{"formula": "amorphous HfO2 surface at a coverage of 6.7 OH per nm²", "case": "surface Hf atom (bonded to 6 O, and to O of the adsorbate; 3.2 Å below the adsorbate-free surface's top heavy atom) beside reacted HCOOH (split into CHO2 (on Hf) and H (on O)), surface coverage 0.84 nm⁻²", "xc": "r2SCAN+rVV10", "remark": "one small patch, and a learned potential made the glass; other products may be lower", "smallest bond length d(Hf–O) [Å]": 2.02, "largest bonded Hf–O distance [Å]": 2.28, "substrate–adsorbate bond distance d(Hf–O) [Å]": 2.23}